Computed values

Hf3 S5 Se3 Ti1 in Cm, two-dimensional structure, 1 monolayer by DFT-LDA -> directional harmonic mean hole mass ⟨1/m$_{h}$*⟩⁻¹ 0.373 m_0
Bi2 Sb1 Sc1 Se6 in Cm, two-dimensional structure, 2 layers thick by rVV10 -> directional harmonic mean hole mass ⟨1/m$_{h}$*⟩⁻¹ 1.140 m_0
B1 F6 In1 Sr1 in P1, two-dimensional structure, 1 monolayer by vdW-DF (remark: doubtful) -> directional harmonic mean hole mass ⟨1/m$_{h}$*⟩⁻¹ 1.905 m_0
Cr1 Ga2 O6 Sc1 in R3 by r2SCAN meta-GGA (remark: doubtful) -> directional harmonic mean hole mass ⟨1/m$_{h}$*⟩⁻¹ 3.462 m_0
La1 O6 Sc1 Y2 in Cm by BEEF-vdW -> directional harmonic mean hole mass ⟨1/m$_{h}$*⟩⁻¹ 1.242 m_0
Ca1 Se4 Y2 in Imma by r²SCAN+rVV10 -> directional harmonic mean hole mass ⟨1/m$_{h}$*⟩⁻¹ 0.651 m_0
Hg1 S2 Se1 Zn2 in P3m1 by DFT-LDA -> directional harmonic mean hole mass ⟨1/m$_{h}$*⟩⁻¹ 0.141 m_0
CsNa2TaS4 in I-42m by DFT-LDA (remark: doubtful) -> directional harmonic mean hole mass ⟨1/m$_{h}$*⟩⁻¹ 2.175 m_0
KPbBr3 in Cmcm by r²SCAN+D3(BJ) -> directional harmonic mean hole mass ⟨1/m$_{h}$*⟩⁻¹ 0.724 m_0
As2 Cu2 K1 Na1 Rb2 in Pm by DFT-LDA -> directional harmonic mean hole mass ⟨1/m$_{h}$*⟩⁻¹ 1.520 m_0
CsInF3 in R-3 by DFT (PBEsol) -> directional harmonic mean hole mass ⟨1/m$_{h}$*⟩⁻¹ 1.286 m_0, highest zone-center phonon frequency of the computed cell 452.2 cm^-1
Al1 Ga1 S3 in R3c by DFT-LDA -> directional harmonic mean hole mass ⟨1/m$_{h}$*⟩⁻¹ 0.587 m_0, Voigt–Reuss–Hill shear modulus 47.62 GPa, VRH Young's modulus 123.9 GPa, c$_{11}$ 180.1 GPa, c$_{12}$ 80.00 GPa, c$_{13}$ 58.54 GPa
Ag1 Ba1 Sb1 Se3 in P2$_{1}$/m by MS1 (remark: doubtful) -> directional harmonic mean hole mass ⟨1/m$_{h}$*⟩⁻¹ 0.977 m_0
Cl1 F1 H4 K6 in C2/m by HISS (remark: doubtful) -> directional harmonic mean hole mass ⟨1/m$_{h}$*⟩⁻¹ 3.365 m_0
GaNbO4 in Pnc2 by DFT (PBEsol) (remark: doubtful) -> directional harmonic mean hole mass ⟨1/m$_{h}$*⟩⁻¹ 2.072 m_0
Br6 Cd1 In1 Rb1 in P312 by MGGAC (remark: doubtful) -> directional harmonic mean hole mass ⟨1/m$_{h}$*⟩⁻¹ 2.589 m_0